r2SCAN ΔSCF run on monoclinic ZrO2 (space group P21/c, No. 14), chlorine atom occupying an oxygen lattice site paired with a germanium atom occupying a zirconium lattice site, charge +1, on the O site with 3 Zr at 2.05 to 2.16 Å, atom: O with 1 Ge at 1.83 Å and 3 Zr at 2.13 to 2.30 Å, 1.8 Å from the defect (remark: such values missed their lab check) finished: O 1s BE shift referenced to the same crystallographic site in the pristine host = 0.95 eV, O 1s binding energy minus its site-averaged value in the defect-free lattice = 1.18 eV, initial-state contribution to the O 1s core-level shift relative to the same site in the perfect crystal = 0.72 eV, core-hole screening component of the oxygen 1s XPS chemical shift vs. the same crystallographic site in the defect-free crystal = 0.23 eV
r2SCAN run on polar orthorhombic (Pca21) ZrO2 with uncompensated vacancies on 1.56% of the O sites, (111) film at +2% biaxial strain, Zr32O63 cell, single domain, axis 1 the long one and 3 along the polarization as counted from fluorite (remark: not checked against measurements) finished: e33 = -1.74 C/m², e31 = -2.84 C/m², e32 = -2.20 C/m², e15 = -0.43 C/m², e24 = 0.75 C/m²